Computed values

BaAg2SnSe2S2 (space group C2)
functional: r2SCAN+rVV10
m* of holes at 9° from the c-axis: 0.32 m_e
m*$_h$,b: 0.38 m_e
m$_h$* (9° from a*): 0.78 m_e

Na4TiO4 (space group P-1)
functional: r2SCAN
m$_h$* (21° from a*): 16 m_e
hole eff. mass (21° from [011]): 23 m_e
hole eff. mass (14° from [11−1]): 26 m_e

trigonal As1 Ga1 H1 K1 (space group #156)
functional: r2SCAN
m$_h$ (∥ ab): 0.34 m_e
hole effective mass along [001]: 25 m_e

triclinic Ag1 Cs2 Np3 S8 (space group #1)
functional: r2SCAN+rVV10
m$_h$* (15° from b*): 0.87 m_e
hole mass 2° off the a-axis: 1.8 m_e

C24H30N2O6 (space group P1)
functional: r2SCAN+rVV10
hole effective mass at 17° from the b axis: 5.0 m_e
m$_h$* (18° from a*): 10 m_e

tetragonal Bi1 Cr1 Mn1 O6 (space group #102)
functional: r2SCAN+U
m$_h$ (∥ ab): 2.4 m_e

orthorhombic Br4 Cs2 Ga1 Rb1 (space group #74)
functional: r2SCAN+rVV10
m*$_h$,b: 2.8 m_e
hole effective mass along a: 2.8 m_e
hole effective mass along [001]: 3.2 m_e

tetragonal H1 La2 N1 Te1 (space group #119)
functional: r2SCAN
m$_h$ (∥ ab): 0.76 m_e
hole effective mass along [001]: 40 m_e

triclinic Ca1 F6 V1 (space group #2)
functional: r2SCAN+U
hole eff. mass (13° from [1−1−1]): 11 m_e
hole eff. mass (17° from [1−11]): 32 m_e
hole eff. mass (11° from [11−1]): 46 m_e

hexagonal Au1 S2 V1 (space group #194)
functional: r2SCAN
m$_h$ (∥ ab): 1.6 m_e
hole effective mass along [001]: 2.4 m_e

triclinic C$_9$H$_{13}$ClN$_2$O$_2$ (space group #2)
functional: r2SCAN+rVV10
hole effective mass along a: 5.6 m_e

triclinic C$_9$H$_{19}$NO$_7$ (space group #1)
functional: r2SCAN+rVV10
m$_h$* (16° from a*): 14 m_e
hole eff. mass (13° from [1−11]): 31 m_e

monoclinic Cl8 In2 Zn1 (space group #12)
functional: r2SCAN+rVV10
hole eff. mass (23° from [101]): 1.6 m_e
m*$_h$,b: 5.8 m_e
hole eff. mass (15° from [10−1]): 38 m_e

monoclinic O12 V5 (space group #14)
functional: r2SCAN+U
m*$_h$,b: 6.2 m_e
hole mass 2° off the a-axis: 7.2 m_e

tetragonal Ac1 F6 Y1 (space group #84)
functional: r2SCAN
m$_h$ (∥ ab): 6.5 m_e
hole effective mass along [001]: 9.6 m_e

orthorhombic (NH$_4$)$_2$Mg$_3$(SO$_4$)$_3$(OH)$_2$·2H$_2$O (space group #36)
functional: r2SCAN+rVV10
hole effective mass along [001]: 7.7 m_e
hole effective mass along a: 7.8 m_e
m*$_h$,b: 28 m_e

KCu2TeCl8 (space group P-1)
functional: r2SCAN+rVV10
hole eff. mass (8° from [10−1]): 0.84 m_e
hole eff. mass (10° from [101]): 3.5 m_e

monoclinic ordered Rb$_{0.5}$K$_{0.5}$F$_3$ (space group #12)
functional: r2SCAN
m*$_h$,b: 0.096 m_e

monoclinic C$_{13}$H$_{12}$ClN$_3$O$_4$ (space group #15)
functional: r2SCAN+rVV10
hole effective mass along [001]: 1.4 m_e

krieselite (Al$_2$GeO$_4$F$_2$)
functional: r2SCAN
hole effective mass along [001]: 1.3 m_e
m*$_h$,b: 4.1 m_e
hole effective mass along a: 5.4 m_e

Na4GeSe4·14H2O (space group C2)
functional: r2SCAN+rVV10
hole effective mass m$_h$* at 21° from the (001) normal: 17 m_e
hole eff. mass (5° from [10−1]): 31 m_e

triclinic Ag2 H1 O9 P3 (space group #2)
functional: r2SCAN
hole eff. mass (15° from [101]): 10 m_e
hole eff. mass (19° from [1−1−1]): 28 m_e

triclinic C$_{18}$H$_{22}$CuN$_4$O$_8$ (space group #2)
functional: r2SCAN+rVV10
hole eff. mass (4° from [1−10]): 4.0 m_e

V2O3F3 (space group P1)
functional: r2SCAN+U
m$_h$* along [10−1]: 1.8 m_e

monoclinic Ba1 Te2 (space group #12)
functional: r2SCAN+rVV10
m*$_h$,b: 0.16 m_e
hole mass 10° off the a-axis: 0.40 m_e
hole effective mass m$_h$* at 10° from the (001) normal: 2.5 m_e

HgAs2 (space group P-3m1)
functional: r2SCAN+rVV10
m$_h$ (∥ ab): 2.6 m_e
hole effective mass along [001]: 0.092 m_e

trigonal Hf1 K2 O6 Sb2 (space group #164)
functional: r2SCAN+rVV10
m$_h$ (∥ ab): 1.6 m_e
hole effective mass along [001]: 1.2 m_e

orthorhombic F3 O1 Ta1 (space group #63)
functional: r2SCAN+rVV10
hole effective mass along [001]: 0.57 m_e
m*$_h$,b: 3.0 m_e
hole effective mass along a: 42 m_e

Ni3Mn2W(PO4)6 (space group P1)
functional: r2SCAN+U
m$_h$* (21° from a*): 3.1 m_e
m* of holes at 19° from the c-axis: 4.1 m_e
m$_h$* (20° from b*): 8.2 m_e

monoclinic Ba1 F6 In1 (space group #13)
functional: r2SCAN
hole eff. mass (11° from [10−1]): 14 m_e
hole eff. mass (9° from [101]): 27 m_e

KNaTeO3·3H2O (space group #159)
functional: r2SCAN
m$_h$ (∥ ab): 32 m_e
hole effective mass along [001]: 1.5 m_e

ScAl(BO3)2 (space group R-3)
functional: r2SCAN
m$_h$ (∥ ab): 1.9 m_e
hole effective mass along [001]: 2.7 m_e